## NiTa2O6 [P42/mnm], Te substituting for Ta, 1 in 8
DFT-HSE06 results
remark: doubtful: it includes the strain energy of another functional's geometry
substitution energy E_sub: 8.33 eV

## Ta2NbO6 [P4_2/mnm]
DFT-r2SCAN results
lattice parameter along the a axis: 4.945 angstrom
unit cell dimension c: 8.693 angstrom

## HfSeTe [P2_1/m], 2D sheet, N = 2 layers
r²SCAN+D3(BJ) results
CBM depth below vacuum: 4.87 eV

## Ag2IrF6 [P-31m], Hg substituting for Ag, 1 in 6
DFT-r2SCAN results
spin polarization around the Fermi energy: -67.46 %
total spin magnetic moment of the cell: 2 μ_B
largest single-site spin moment (m_max): 0.376 μ_B

## β-Y2NCl3 [C2/m]
DFT-r2SCAN results
lattice parameter along the a axis: 15.78 angstrom
lattice parameter b: 3.826 angstrom
unit cell dimension c: 10.53 angstrom
calculated density: 3.604 g/cm³
average nearest-neighbor distance ⟨dNN⟩: 2.503 angstrom
conventional unit-cell parameter β: 120.2 °

## HfSbS4 [C2/m], 2D sheet, N = 2 layers
rVV10 results
N(E) within ~0.2 eV of EF: 0.332 states/eV per atom

## AgCu2TiS4 [I-42m], Cl substituting for S, 1 in 16
PET-OMat-S (machine-learned potential) results
substitution energy E_sub: -1.19 eV

## B11 TiAu [P4/nmm], Al substituting for Ti, 1 in 16
r²SCAN+rVV10 results
substitution energy E_sub: 0.29 eV

## SrHI [P4/nmm], 2D sheet, 1 layer thick
rev-vdW-DF2 results
ionization energy: 6.52 eV

## Pt4Ni3Ga [I4/mmm]
DFT-PBEsol results
remark: without LO-TO splitting
maximum zone-center phonon frequency (no LO-TO splitting): 248 cm⁻¹

## CdI2-type HfSe2, I incorporated on the Se sublattice, 1 of 18 replaced
DFT (LDA) results
calculated largest energy gap near the Fermi level: 0.473 eV
calculated highest occupied to lowest unoccupied eigenvalue gap: 0.000 eV
experimental value: undoped HfSe2 (P-3m1): band gap = 1.1 eV

## PtS2, Fe incorporated on the Pt sublattice in a sheet, dopant: Fe, 25%
TASK results
E_vac − EF: 5.64 eV